Computed values

RPBE//rev-vdW-DF2 predicts that the surface reaction cyclo[CCH2CH2CHCHCH2CH2CH]ad → cyclo[CCH2CHCHCHCH2CH2CH]ad + Had on Al/Cu-terminated θ-CuAl2(101) has a forward barrier Ea,fwd, referenced to the adsorbed reactant of 1.37 eV. r2SCAN+rVV10//rev-vdW-DF2 gives the elementary step Al(CH3)Cl* → Al(CH3)* + Cl* on D0₂₃-type ZrAl3(110) with Al termination (remark: the same calculation in rev-vdW-DF2 missed its lab check) a forward barrier Ea,fwd, referenced to the adsorbed reactant of 0.16 eV. r2SCAN meta-GGA predicts that polar orthorhombic (Pca21) ZrO2 with Eu on 12.5% of the cation sites and compensating vacancies on 3.12% of the O sites (stress-free, one quasi-random Zr28Eu4O62 cell) (remark: not checked against measurements; a more distorted form of the stress-free polar phase is lower) has a Hill bulk modulus, BH of 198 GPa and a GH of 86 GPa. r2SCAN meta-GGA gives the titanium–carbon complex (Ti_Si–C_i) in 4H-carborundum (4H polytype, charge 0, on the Si site with 4 C at 1.88 to 1.89 Å and the C site with 4 Si at 1.89 Å, atom: C with 1 C at 1.34 Å, 1 Si at 1.73 Å and 1 Ti at 2.01 Å, part of the defect) a ground-state Bader charge of C of -1.21 e. ωB97M-V//r2SCAN+rVV10 gives NF3 adsorbed on GaN(0001), with NH2 on three in four of the top Ga atoms and NH3 on the rest (coverage 0.95 per nm², intact) (remark: not checked against measurements; the slab has an unscreened polarization field) an adsorption energy E_ads (negative = exothermic) of -0.18 eV. r2SCAN meta-GGA predicts that Bi impurity in cubic molybdenum (Im-3m, No. 229) (remark: this method missed its lab check on differences between solutes) has an activation energy for vacancy-mediated diffusion at equilibrium, referenced to the most stable site of 4.03 eV. HSE06 hybrid DFT gives a vacant oxygen site near the boundary between the Al2O3 overlayer and arsenic-terminated GaAs(001) (2.5 Å into amorphous Al2O3 from interface 1, the upper As-terminated GaAs(001) face against Al2O3, site bonded to 3 Al) (remark: one site in one model; a lower structure may be missing; this method missed its lab check) a U_eff (q = +1) of -0.38 eV. GGA-PBEsol gives the band of the Hf-O stretch of O bonded to Hf and Zn (mixed with the motion of the slab's own bonds; one mode per cell) at the reacting site after the step Hf-O-H* + ZnEt2 → Hf-O-ZnEt* + C2H6 (earlier: HfCl4 binds at O-H and loses Cl as HCl, then H2O replaces the grafted group's Cl with OH, releasing HCl (three times)) on α-cristobalite SiO2(101) with a single-silanol density of 4.9 nm⁻² (computational cell 1.6 nm² in area) (remark: not checked against measurements; another conformer than in r2SCAN+rVV10; the product may have lower forms; less sure, as it couples to atoms that were held; rough, from few k-points) an infrared band strength per cell, summed over the two in-plane axes of 15 km/mol. HSE06 hybrid DFT gives the lanthanum–lanthanum complex (LaCa–LaCa) in cubic calcium difluoride (Fm-3m, No. 225) (ground-state structure at each charge state q) (remark: the spin is unsure; the supercell may bias an open shell's anisotropy; not checked against measurements) a (dE_f/dε_∥)_min over orientations, (001) biaxial strain, tension positive, q = 0 of -220 meV/%, a (dE_f/dε_∥)_max over orientations, (001) biaxial strain, tension positive, q = 0 of -100 meV/%, a minimum ∂E_form/∂ε over orientations, uniaxial tension along [110] with lateral relaxation, charge state 0 of -58 meV/% and a highest slope of formation energy vs. tensile strain among defect orientations, uniaxial stress along [110], charge 0 of 7 meV/%. r2SCAN meta-GGA gives titanium at the coincidence-lattice interface of iridium (111) with the aluminum-terminated (0001) face of α-phase Al2O3 (on the most open Ir position, 1 solute per 0.77 nm², 3:1 surface-cell ratio, 30° in-plane rotation, Al2O3 under -1.1% and -1.1% strain) (remark: not checked against measurements; an idealized interface, with no sites tried inside the Al2O3; the cell's two interfaces act on each other across the thin layer) an impurity segregation energy with respect to the substitutional position in bulk Ir (negative = attractive) of 0.14 eV. harmonic transition-state theory on RPBE//rev-vdW-DF2 gives the surface reaction O2(a) → 2 O(a) on rhodium (111) precovered with 2.5 Me-amd per square nanometre (1.57 nm² cell, Me-amd: N,N'-dimethylacetamidinate) (remark: any barrier to entering the layer is left out) a log10 of the reactive sticking coefficient at 300 °C, neglecting site blocking by the layer of 0.0. r2SCAN meta-GGA predicts that the silicon–silicon complex (SiGa–SiGa) in zinc-blende gallium monophosphide (charge 0, Cs symmetry, local vibrational mode: the 3rd highest of 6) (remark: the structure may be metastable in r2SCAN) has a θ from ⟨110⟩ of the displacement of the defect's Si more distant from its nearest P of 1 deg. r2SCAN meta-GGA predicts that a Zn atom (bonded to 5 O; 3.96 Å from the defect) at an O vacancy holding one H (charge -1; as H on metal; the missing O was bonded to 1 In and 2 Ga; nearest metals Ga at 1.7 Å, Ga at 1.8 Å, In at 2.4 Å, Zn at 2.8 Å and Zn at 3.2 Å) in amorphous InGaZnO4 (remark: such values missed their lab check; a learned potential made the glass; metals trap two of the electrons, and in HSE06 such forms are almost never as stable as charge +1) has a ⁶⁷Zn quadrupolar coupling constant C_Q of -19.7 MHz and a η (EFG) of 0.64. r2SCAN meta-GGA gives the silicon–silicon complex (SiAl–SiAl) in sapphire (aluminum(III) oxide) (ground-state structure at each charge state q) (remark: the pair may not be bound; not checked against measurements) a lowest principal value of the force dipole tensor at defect charge q = +2, Fermi level at the top of the valence band (positive when it dilates the crystal) of -12.7 eV, an intermediate principal double-force moment of the defect (elastic dipole, positive = expansive), charge +2, Fermi level at the top of the valence band of -12.5 eV and a largest principal value of the elastic dipole tensor in charge state +2 with the Fermi level at the VBM (positive for lattice expansion) of 5.0 eV. RPBE ΔSCF on r2SCAN+rVV10 geometries gives a surface W atom (bonded to 2 O and 10 W, and to N of the adsorbate; 1.1 Å below the adsorbate-free surface's top heavy atom) beside the adsorbed product of the step NH3 → NH2* + H* (NH3 dissociates at a bond to H) on W(110) surface with a 1/2 ML (2×1) oxygen overlayer in threefold sites (at a coverage of 0.88/nm²) (remark: its lab check passed, but had no case like this; the product may have lower forms) a W 4f7/2 core-level binding energy relative to EF (calibrated against one experimental peak) of 31.80 eV and a W 4f7/2 CLS relative to the substrate component of 0.41 eV. r2SCAN+rVV10 predicts that Br adsorbed on clean Cu(111), coverage 18.2 nm⁻² (periodic surface cell, 0.66 nm² in area) (remark: a lower structure may exist; a rebuilt layer, which a real surface needn't reach) has a mean QTAIM (Bader) atomic charge of added Br bonded to 3 Cu of -0.44 e and a mean Br-Cu bond distance for added Br coordinated to 3 Cu of 2.462 Å. HISS predicts that a Ga DB backed by three N atoms near the interface of SiO2 with the polar faces of Al0.25Ga0.75N (0.6 Å into the Al0.25Ga0.75N from interface 1, the metal face, (0001), of Al0.25Ga0.75N against SiO2, total charge 0, reaction: among the atoms of Ga• + HF, a step that breaks F-H and forms Al-F and O-H) (remark: one path at one site in one model; an end point may not be fully relaxed; the path dips below its end; not checked against measurements) has a final-state energy on the reaction path, measured from the unreacted neutral dangling bond and isolated HF of -1.66 eV. DD-r2SCAN predicts that palladium on the gallium site (PdGa) in cubic gallium monoarsenide (total magnetization (μB): 2 for q = +1, 3 for q = 0) (remark: the spin is unsure; such barriers missed their lab check, and real ones can be far lower) has a ΔEb for h⁺ capture (Marcus), initial charge state 0 of 0.02 eV. HSE06 hybrid DFT gives interstitial carbon close to the interface of SiO2 with the (11-20) face of 4H-SiC (defect bonded to 1 O and 1 Si at q = +2 and to 1 O and 2 Si at q = -2, located in amorphous SiO2 4.6 Å from interface 2) (remark: one site in one model; a metastable level; includes a wider rearrangement of the stack; this method missed its lab check) a vertical +1-to-0 level measured from the valence band maximum of 4H-SiC of 1.50 eV, an E(q = 0, geometry of q = +1) − E(q = 0, relaxed geometry) of 1.19 eV and a mass-weighted displacement ΔQ between charge states +1 and 0 of 1.9 amu^½ Å. HSE06 hybrid DFT predicts that antimony on the hafnium site (SbHf) in tetragonal hafnium(IV) silicate (I41/amd, No. 141) (charge 0, spin 1/2, about D2d symmetry, nucleus: Si with 4 O at 1.62 to 1.63 Å, 3.63 Å from the atom with the most spin, mean of 4 alike) (remark: this charge is never the stable one; the isotropic part lacks core polarization) has a ²⁹Si A-tensor principal component of least magnitude of -11.9 MHz, a ²⁹Si principal hyperfine coupling constant (intermediate in magnitude) of -11.9 MHz and a ²⁹Si HF tensor principal value Aii (largest in magnitude) of -16.8 MHz. harmonic transition-state theory on r2SCAN+rVV10//rev-vdW-DF2 predicts that the reaction AlH(Me-amd)* → AlH* + Me-amd* on Al-terminated NiAl(100) (Me-amd: N,N'-dimethylacetamidinate) (remark: the same calculation in rev-vdW-DF2 missed its lab check on barriers) has a log₁₀ of the forward rate constant kf (s⁻¹) at 200 °C of 6.0, a log₁₀ of the forward rate constant kf (s⁻¹) at 300 °C of 7.4, a log₁₀ of the forward rate constant kf (s⁻¹) at 400 °C of 8.4 and a log10 of the reverse rate coefficient in s⁻¹ per surface site at 300 °C, for unit coverages of the reacting species of 5.0. LAK ΔSCF on r2SCAN geometries gives a Ga atom (with a share of the trapped electrons; neighbours O at 1.84, 1.84 and 1.87 Å; nearest metal Ga at 2.39 Å; 1.76 Å from the defect) at an O vacancy with one H 2.2 Å away (charge -1; as H on metal; the missing O was bonded to 2 Ga and 1 Zn; the metals nearest to the vacant site are Ga at 1.6 Å, Ga at 1.7 Å, Zn at 2.4 Å, Ga at 3.0 Å and Ga at 3.1 Å) in amorphous Ga-Zn oxide (Ga:Zn = 5:1) (remark: not checked against measurements; a learned potential made the glass; metals trap two of the electrons; without the cell's charged background, about 0.2 eV higher per unit of positive charge) a Ga 2p core-level binding energy shift relative to the Ga average in the defect-free film of -0.72 eV. ωB97M-V/SMD//B3LYP-D4 with no outer waters predicts that the aqueous conversion of [Ge(C6H4O2)(H2O)] (trigonal pyramidal, singlet, ligand bound by 2 phenolic O) to [Ge(C6H4O2)(H2O)2] (seesaw, singlet, ligand bound by 2 phenolic O) (balanced by liquid water; ligand, in any protonation state: catecholate) (remark: not checked against measurements) has a standard-state Gibbs free energy change (25 °C) of 9.7 kJ/mol. rev-vdW-DF2 gives the reaction Ir(EtCp)(chd)* → Ir(cyclo[CH2CHCHCHCHCH])(EtCp)* + H* on Ir(100) (chd: 1,3-cyclohexadiene) (remark: this method missed its lab check) an apparent activation barrier, referenced to the gas-phase reactant of -0.90 eV.